Compound & Space group & System & Method & Remark & Result \\
\hline
rhombohedral SnSi$_8$C & R3m, #160 & - & LDA & - & density of states within about 0.2 eV of the Fermi energy 0.112 states/eV per atom \\
TaCr2Ga & P4/mmm & - & v2-sregTM & - & density of states within about 0.2 eV of the Fermi energy 0.906 states/eV per atom; Fermi-surface average of v$_F$ 2.659 10⁵ m/s; spin polarization near the Fermi level 1.21 %; largest on-site spin moment 1.837 μ_B \\
hexagonal SnAl$_3$IrY$_3$Ge & P-6, #174 & -1.5% uniaxial strain along [11-20] & PBEsol & - & density of states within about 0.2 eV of the Fermi energy 0.258 states/eV per atom; energy relative to the unstrained structure 1.918 meV atom⁻¹; uniaxial stress (tension positive) -2.059 GPa \\
Al & Fm-3m & at 5 GPa & r2SCAN & - & density of states within about 0.2 eV of the Fermi energy 0.340 states/eV per atom; Fermi-surface average of v$_F$ 15.26 10⁵ m/s; enthalpy referenced to the body-centred cubic phase -122.1 meV atom⁻¹ \\
Ni2AuZn & I4/mmm & -2.25% biaxial strain in the (001) plane, other dimensions held & r2SCAN & doubtful: the average over energy may be far from the value at the Fermi level itself, and can even change the other way & density of states within about 0.2 eV of the Fermi energy 0.792 states/eV per atom \\
hexagonal AlZr$_4$SiC$_2$ & P-6m2, #187 & on the lattice of Zr4GaSiC2 & MS2 & - & density of states within about 0.2 eV of the Fermi energy 0.367 states/eV per atom \\
tetragonal Pd$_2$Pt$_2$Ba$_2$P$_3$ & I-4m2, #119 & - & PBEsol & - & density of states within about 0.2 eV of the Fermi energy 0.450 states/eV per atom; arithmetic mean of the Voigt and Reuss shear moduli 45.21 GPa; isotropic Young's modulus in the Voigt–Reuss–Hill (VRH) scheme 119.9 GPa; single-crystal elastic constant C11 165.3 GPa; single-crystal elastic constant C12 90.07 GPa; single-crystal elastic constant C13 84.25 GPa \\
tetragonal Al$_2$Pt$_2$Lu & P4/nmm, #129 & +2% uniaxial strain along [110] & WC & - & density of states within about 0.2 eV of the Fermi energy 0.493 states/eV per atom \\
trigonal Ga$_2$Zn$_2$YCa & P-3m1, #164 & +1% biaxial strain in the (0001) plane & r2SCAN & - & density of states within about 0.2 eV of the Fermi energy 0.371 states/eV per atom; energy relative to the unstrained structure 1.855 meV atom⁻¹; average in-plane normal stress (+ tensile, − compressive) 1.432 GPa \\
Y2Ni3MnGe4 & P-4m2 & -0.8% biaxial strain in the (001) plane & PBEsol & - & density of states within about 0.2 eV of the Fermi energy 0.549 states/eV per atom; largest on-site spin moment 2.447 μ_B; average in-plane normal stress (+ tensile, − compressive) -1.284 GPa \\
orthorhombic TiSe & Pnma, #62 & -3.6% biaxial strain in the (001) plane & r2SCAN & - & density of states within about 0.2 eV of the Fermi energy 0.482 states/eV per atom; energy relative to the unstrained structure 30.55 meV atom⁻¹; average in-plane normal stress (+ tensile, − compressive) -7.718 GPa \\
L12 Ir$_3$Ta & - & - & HSE06 & - & density of states within about 0.2 eV of the Fermi energy 0.214 states/eV per atom; Fermi-surface average of v$_F$ 8.448 10⁵ m/s; arithmetic mean of the Voigt and Reuss shear moduli 246.2 GPa; isotropic Young's modulus in the Voigt–Reuss–Hill (VRH) scheme 603.0 GPa; single-crystal elastic constant C11 617.3 GPa; single-crystal elastic constant C12 239.1 GPa \\
orthorhombic Ga$_2$MoTi$_3$ & Cmmm, #65 & - & LDA & - & density of states within about 0.2 eV of the Fermi energy 0.457 states/eV per atom \\
tetragonal CuAuPt$_4$Co$_2$ & P4mm, #99 & +3% biaxial strain in the (110) plane & PBEsol & - & density of states within about 0.2 eV of the Fermi energy 0.891 states/eV per atom; spin polarization near the Fermi level -46.43 %; largest on-site spin moment 1.980 μ_B; average in-plane normal stress (+ tensile, − compressive) 6.172 GPa \\
orthorhombic Nb$_3$Ti$_3$Ge$_4$ & Amm2, #38 & +2% biaxial strain in the (001) plane, other dimensions held & r2SCAN & - & density of states within about 0.2 eV of the Fermi energy 0.371 states/eV per atom; energy relative to the unstrained structure 13.70 meV atom⁻¹; average in-plane normal stress (+ tensile, − compressive) 6.709 GPa \\
A15 V3Ge & Pm-3n & +1.8% shear strain between [110] and [001] & LDA & - & density of states within about 0.2 eV of the Fermi energy 1.579 states/eV per atom \\